SG4 run on Ce4Mn4SiGe3 (I4mm) finished: computed band gap = 0.00 eV
rSCAN run on Rb2TaSCl5 (I4mm) finished: computed band gap = 2.65 eV